First-principles data

Within r²SCAN+rVV10, the band of the antisymmetric C-H stretch of CH3 bonded to Ga (4 modes per cell) at the reacting site after the step Hf-O-H* + GaMe3 → Hf-O-GaMe2* + CH4 (earlier: HfCl4 binds at O-H and loses Cl as HCl, then H2O replaces the grafted group's Cl with OH, releasing HCl (three times)) on α-cristobalite SiO2(101) with 4.9 single silanols per nm² (1.6 nm² cell) (remark: the product may have lower forms) is found to have an average bond length for the stretching mode of 1.093 Å and an axial component of the bond's Cartesian interatomic force constant of 30.4 eV/Å².

HF attack on a Ga(OH)2(H2O)-PH2 cluster representing GaP with Ga–P bond rupture in aqueous medium (direct mechanism with no adduct intermediate, 3 additional explicit waters, etchant concentration 1 mol/L) was studied in r²SCAN-D4/SMD//B3LYP-D4 (remark: this method missed its lab check; the change with temperature is unreliable; the metal has fewer neighbors than in many solids, so may react far more easily than its film; the metal may hold too few waters; ωB97M-V's barriers on metals are below measured ones), where its log₁₀(k_TST/s⁻¹) per bond (80 °C, [etchant] = 1 M) equals 3.4.

An ordered substitutional alloy with Sc occupying 1/8 of the Ti sites in TiN (titanium(III) nitride) [Fm-3m, no. 225] (neutral Ti7ScN8 cell of symmetry Fm-3m) was studied in PBEsol, where its mean lattice parameter ⟨a⟩ (host-cell basis) equals 4.232 Å.

Within RPBE//rev-vdW-DF2, the reaction ZrCp2* → Zr(Cp)* + (Cp)* on Al-terminated D023-ZrAl3(110) (remark: the saddle is mainly another motion than the bond's breaking) is found to have an activation barrier relative to the adsorbed reactant of 0.04 eV.

2H-WSe2:V (P63/mmc, 12.5% W-site substitution, [V] = 2.0×10²¹ cm⁻³) (layered bulk, neutral dopants in a periodic supercell, undoped r2SCAN+rVV10 lattice parameters, without SOC) was studied in HSE06 on r²SCAN+rVV10 geometries (remark: not checked against measurements), where its computed undoped host band gap equals 1.496 eV and its computed doped-supercell band gap (filled to empty bands, sampled k-points) equals 0.246 eV.

copper atom adsorbed on Al-terminated θ-CuAl2(001) precovered with I at 6.8 per nm² (periodic surface cell of 1.46 square nanometres) was studied in r²SCAN+rVV10//rev-vdW-DF2 (remark: the same calculation in rev-vdW-DF2 missed its lab check on clean surfaces; the surface itself rearranges; an adsorbed atom has sunk below the surface; an adsorbed state may be short-lived), where its formation energy with solid elemental Cu as reference equals -0.19 eV and its adsorption energy difference from the bare surface (positive if weaker) equals -0.59 eV.

A Zn atom (bonded to 4 O; 2.85 Å from the defect) at an O vacancy (charge 0; the missing O was bonded to 2 In and 2 Zn; nearest metals Zn at 1.7 Å, In at 1.9 Å, In at 2.3 Å, Zn at 2.3 Å and Zn at 2.9 Å) in a-InZnO (In:Zn = 1:5) was studied in LAK on r²SCAN geometries (remark: such values missed their lab check; a learned potential made the glass; it may ionize in a larger cell), where its zinc-67 quadrupolar coupling C_Q equals -16.4 MHz.

Within PBEsol ΔSCF on r²SCAN+rVV10 geometries, a C atom (in C2H5Zn; bonded to 2 H, C and Zn) of the adsorbed product of the step ZnEt2 → ZnEt* + Et* on bare, unpassivated (110) InAs (at a coverage of 0.64/nm²) (remark: not checked against measurements; the product may have lower forms) is found to have a ΔE_B(C 1s) vs. C bonded to 2 H, C and Zn in the free ZnEt2 molecule of -0.96 eV.

Within optB88-vdW//rev-vdW-DF2, the reaction AlH(CH3)2* → AlH(CH3)* + CH3* on Al-terminated γ-TiAl(110) precovered with 7.3 I per nm² (periodic surface cell of 1.37 square nanometres) (remark: the same calculation in rev-vdW-DF2 missed its lab check on clean surfaces' barriers; the layer has a lower arrangement that the search missed; the barrier may be too high, as the path starts above the reactants' lowest state; the surface itself rearranges; counts from the reactant's rearranged layer; the top may be too high, as its layer is in a higher form than the reactant's; the search may have missed a lower arrangement of the layer; may include a further rebuilding of the surface; any barrier to entering the layer is left out; no saddle was found on the path) is found to have an apparent barrier along the proposed path, referenced to the gas-phase reactant of 0.32 eV.

Within r²SCAN+rVV10//rev-vdW-DF2, the reaction Rh(hfac)(CO)2* → Rh(CF3C(O)CC(CF3)O)(CO)2* + H* on Rh(211) precovered with 11.2 B per nm² (1.78 nm² cell, hfac: hexafluoroacetylacetonate) (remark: the same calculation in rev-vdW-DF2 missed its lab check on clean surfaces' barriers; the surface itself rearranges; the slab's lower magnetic state isn't used) is found to have an activation barrier relative to the adsorbed reactant of 1.01 eV and a TS energy vs. gas-phase reactant of -2.95 eV.

Within DD-r²SCAN, Al on a lattice site adjacent to interstitial O in diamond cubic elemental silicon [Fd-3m, no. 227] (overall spin moment 1 μB when the defect charge is 0, 0 μB when it is -1) (remark: one charge is never the lowest (negative U); such values missed their lab check) is found to have a ħΩ (charge 0, 0/-1 configuration coordinate) of 23 meV, a structural relaxation energy of the q = -1 state from the atomic positions of the q = 0 state of 0.23 eV, a Huang–Rhys factor in charge state -1, starting from the geometry of charge state 0 of 7.3, a ħΩ (charge -1, 0/-1 configuration coordinate) of 32 meV and a spectral width of the emission at T = 0 K (e⁻ capture, initial q = 0) of 0.21 eV.

Copper atoms randomly occupying molybdenum lattice sites in Mo (molybdenum) [Im-3m, no. 229] (12.0 for every 100 atomic sites of the perfect crystal) was studied in PBEsol, where its calculated density equals 10.3 g cm⁻³ and its relative volume difference from the pristine crystal with the same number of sites (uncertain by 0.5 percentage points or more) equals -2.4 %.

An O vacancy with added 2 H (charge +4; 1.4 Å into the amorphous Al2O3 from the interface; nearest its centre are O at 1.8 Å, H at 2.2 Å and O at 2.2 Å) in a stack of amorphous Al2O3 on an amorphous SiO2 substrate was studied in PBEsol on HSE06 geometries (remark: atoms' shifts narrowly missed their lab check; one small model of the interface; includes a wider rearrangement of the stack; an unsure alignment; the passivant doesn't stay bonded at the defect), where its initial-state Si 2p binding energy shift due to the defect, for a single atom 3.6 Å from the defect centre equals 2.61 eV, its initial-state Al 2p binding energy shift due to the defect, for a single atom 3.8 Å from the defect centre equals 0.71 eV, its initial-state O 1s binding energy shift due to the defect, for a single atom 3.8 Å from the defect centre equals 2.38 eV, its initial-state O 1s binding energy shift due to the defect, for a single atom 3.9 Å from the defect centre equals 1.69 eV, its initial-state Al 2p binding energy shift due to the defect, for a single atom 4.0 Å from the defect centre equals 2.99 eV and its initial-state O 1s binding energy shift due to the defect, for a single atom 4.2 Å from the defect centre equals 4.27 eV.

Within TASK, interstitial O near the interface of amorphous HfO2 on amorphous InGa3Zn2O8 (1.1 Å into the amorphous InGa3Zn2O8 from interface 1, bonded to 1 Hf + 1 O at charge +2, bonded to 1 Ga + 1 Hf + 1 In at charge -2) (remark: one site in one model; a metastable level in HSE06; the glass itself may hold the carrier; includes a wider rearrangement of the stack; not converged with the cell's size; the same calculation in HSE06 missed its lab check) is found to have a defect level (0/-1) above E_V of a-InGa3Zn2O8 of 0.78 eV and a defect level (-1/-2) above E_V of a-InGa3Zn2O8 of 0.51 eV.

An O atom (bonded to 3 Ga; 2.87 Å from the defect) at an O vacancy holding one H (charge +1; as H on metal; the missing O was bonded to 3 Ga; nearest metals Ga at 1.8 Å, Ga at 1.9 Å, Ga at 2.8 Å, Ga at 3.5 Å and Ga at 3.7 Å) in a-GaZnO (Ga:Zn = 2:1) was studied in HSE06 on r²SCAN geometries (remark: such values missed their lab check; a learned potential made the glass; includes a lasting rearrangement of the glass), where its C_Q(¹⁷O) equals 6.91 MHz.

The reaction Cu(acac)2 → Cu(acac)* + acac* (dissociative adsorption) on clean (110) surface of W (1.13 nm² simulation cell) was studied in r²SCAN+rVV10 (remark: not checked against measurements; other bonds change too), where its overall reaction energy, from the separated reactants to the product equals -6.90 eV.

Within DD-RSH-CAM, Ge-site Sb in Ge4Se3S [P-1, no. 2] (at the 2i position of the ordered alloy, a site surrounded by 1 S and 2 Se atoms at 2.53 Å on average) is found to have a shortest Sb–S bond length, q = +1 of 2.50 Å, a Δr(Sb) from the lattice site, q = +1 of 0.05 Å, a shortest Sb–Se bond length, q = -1 of 2.66 Å and a Δr(Sb) from the lattice site, q = -1 of 0.42 Å.

A vacancy of Hf next to a vacancy of O in monoclinic HfO2 [P21/c] (on the O site with 3 Hf neighbours at a mean 2.08 Å, net spin 1 μB at charge -1 and 0 μB at charge -2) was studied in DD-r²SCAN (remark: one charge is never the lowest (negative U); the carrier changes its orbital on the way; the host also self-traps holes; from an extrapolated curve; such barriers missed their lab check, and real ones can be far lower), where its height of the crossing point above the initial-state minimum in the configuration coordinate diagram, hole capture at q = -2 equals 0.04 eV.

Within rev-vdW-DF2, the Rh_Nb defect 2.2 Å below the Nb(110) surface is found to have a h_Rh above the clean-surface top atomic plane of -2.29 Å, a Δr(Rh) relative to the lattice site of 0.05 Å, a nearest Rh–Nb separation of 2.75 Å, a Bader effective charge of Rh of -1.26 e and a maximum relaxation distance of any host atom of 0.08 Å.

Within r²SCAN+rVV10//rev-vdW-DF2, MeCp-precovered Ir(111) (1.9 ligands/nm²) with adsorbed CH3CH(CH3)OH (periodic surface cell of 1.61 square nanometres) (remark: the same calculation in rev-vdW-DF2 missed its lab check on clean surfaces) is found to have a ΔE_ads (negative for stable adsorption) of -0.75 eV.

Within HSE06, In on P's site near the interface of Al2O3 on In-terminated InP(001) (4.7 Å into the InP from interface 2, the lower cation-terminated (001) face of InP against Al2O3, at a site bonded to 4 In) (remark: one site in one model; includes a wider rearrangement of the stack; not converged with the cell's size; this method missed its lab check) is found to have a (+4/+3) charge transition level above the VBM of InP of 0.29 eV, an energy from the +4/+3 defect transition level up to the InP CBM of 1.04 eV, a defect level (+4/+3) above E_V of a-Al2O3 of 1.55 eV, a conduction band minimum of amorphous Al2O3 minus the (+4/+3) charge transition level of 3.88 eV, a (+3/+2) charge transition level above the VBM of InP of 0.40 eV and an energy from the +3/+2 defect transition level up to the InP CBM of 0.92 eV.

an O vacancy with added H near the interface of amorphous HfO2 on monolayer WS2 (1.1 Å into the amorphous HfO2 from interface 1) was studied in HSE06+D3(BJ) (remark: one site in one model; shallow levels aren't counted; the passivant doesn't stay bonded at the defect; includes a wider rearrangement of the stack), where its stable charge q (E_F at the ML WS2 VBM) equals 3 e and its energetically most favourable defect charge with the Fermi level at the CB edge of a single WS2 layer equals 1 e.

C on O's site near the interface of amorphous HfO2 on amorphous In2O3 (6.4 Å into the amorphous In2O3 from interface 1) was studied in HISS (remark: one site in one model; one charge is only metastable; includes a wider rearrangement of the stack; an unsure charge correction; its depth differs with its charge; the same calculation in HSE06 missed its lab check), where its defect level (+6/+5) above E_V of a-In2O3 equals 5.93 eV and its defect level (+6/+4) above E_V of a-In2O3 equals 3.79 eV.

Within HSE06 on r²SCAN geometries, interstitial Rh in a-C:H (36 at.% H) (charge q = 0, average of all cells) (remark: not checked against measurements; the glass is a bond-switching model) is found to have a migration energy barrier to a distance of 10 Å, referenced to the lowest site of 2.56 eV.

Within PBEsol on rescaled r²SCAN geometries, a free-standing [100] NW (diameter 0.97 nm) of PdSi (palladium monosilicide) [Pnma, no. 62] (28 atoms per unit cell, composition Pd14Si14) (remark: this method missed its lab check on elements' work functions; partly reconstructed from the ideal cut) is found to have a Φ of 4.73 eV.

Within r2SCAN, an O atom (bonded to 1 In and 2 Ga; to 1 In and 3 Ga without the defect; 3.96 Å from the defect) at interstitial H (charge +1; as a hydroxyl; nearest metals Ga at 2.4 Å, Ga at 2.6 Å, In at 2.7 Å, Ga at 2.8 Å and Ga at 3.0 Å) in In-Ga-Zn oxide (amorphous, 2:3:1 metal atomic ratio) (remark: such values missed their lab check; a learned potential made the glass) is found to have a C_Q(¹⁷O) of 3.32 MHz and a quadrupolar asymmetry parameter η_Q of 0.43.

Within transition-state theory with Eckart tunneling on PW6B95-D3(BJ)//ωB97X-D3(BJ), the gas-phase abstraction Sc(Me-amd)3 + CH3 → Sc(CH3NC(CH2)NCH3)(Me-amd)2 + CH4 (Me-amd: N,N'-dimethylacetamidinate) (remark: not checked against measurements) is found to have a base-10 logarithm of the limiting high-pressure rate constant k_∞ in cm³ molecule⁻¹ s⁻¹ at 100 °C of -17.1, a base-10 logarithm of the limiting high-pressure rate constant k_∞ in cm³ molecule⁻¹ s⁻¹ at 200 °C of -16.4, a base-10 logarithm of the limiting high-pressure rate constant k_∞ in cm³ molecule⁻¹ s⁻¹ at 300 °C of -15.9 and a base-10 logarithm of the limiting high-pressure rate constant k_∞ in cm³ molecule⁻¹ s⁻¹ at 400 °C of -15.5.

Within r²SCAN on r²SCAN+rVV10 geometries, a C atom (bonded to 3 H and Si; one of 2 alike) of intact adsorbed SiMe2Cl2 on clean (0001) surface of ruthenium (at a coverage of 0.99/nm²) (remark: at best metastable, as a reacted form is lower; the hole is probably overscreened in this small cell) is found to have a final-state Bader charge of C, including the core-hole charge of -1.47 e and a Bader electron gain ΔN of the adsorbate in response to core ionization (overestimates the transferred charge) of 0.42.

Within r2SCAN, an O atom (bonded to 1 In, 1 Ga and 1 Zn; to 1 In, 2 Ga and 1 Zn without the defect; 3.40 Å from the defect) at an O vacancy holding two H (charge +2; as one H on metal and a hydroxyl; the missing O was bonded to 2 Ga and 1 Zn; nearest metals Ga at 1.9 Å, Ga at 2.2 Å, Zn at 2.6 Å, Ga at 3.0 Å and Ga at 3.6 Å) in In-Ga-Zn oxide (amorphous, 1:4:1 metal atomic ratio) (remark: such values missed their lab check; a learned potential made the glass) is found to have a C_Q(¹⁷O) of 4.23 MHz and a quadrupolar asymmetry parameter η_Q of 0.20.

Within HSE06 on r²SCAN geometries, a Zn atom (neighbours O at 1.88, 1.95, 2.00 and 2.07 Å; nearest metal Ga at 2.98 Å; 2.33 Å from the defect) at interstitial H (charge +1; as a hydroxyl; nearest metals Ga at 2.3 Å, Zn at 2.3 Å, Ga at 2.6 Å, Ga at 2.7 Å and Ga at 2.8 Å) in a-GaZnO (Ga:Zn = 5:1) (remark: such values missed their lab check; a learned potential made the glass; includes a lasting rearrangement of the glass) is found to have a zinc-67 quadrupolar coupling C_Q of 25.8 MHz and a quadrupolar asymmetry parameter η_Q of 0.64.

Within r²SCAN+rVV10, the reaction O-H* + Ta(NtBu)(NMe2)3 → O-Ta(NtBu)(NMe2)2* + HNMe2 (first ligand exchange) on α-Al2O3(0001) bearing 15.3 bridging OH per nm² (hydroxylated) (computational cell spanning 1.37 nm^2) (remark: not checked against measurements) is found to have a binding energy of the reactant to the surface (negative if bound) of -1.12 eV, an energy of reaction ΔE_r at the most favourable site studied (reactants and products both separated) of -1.93 eV and an E(adsorbed products before desorption) − E(separated reactants) of -0.36 eV.

Within HSE06, tetragonal (P42/nmc) ZrO2 with Ho on 18.8% of the cation sites and compensating vacancies on 4.69% of the O sites (stress-free, one quasi-random Zr26Ho6O61 cell) (remark: not checked against measurements; the tetragonal cell is distorted, and is tetragonal only on average; nearer to cubic than to tetragonal) is found to have a shortest axis of the pseudocubic unit cell of 5.143 Å, an intermediate pseudocubic lattice constant of 5.146 Å and a longest pseudocubic axis of 5.150 Å.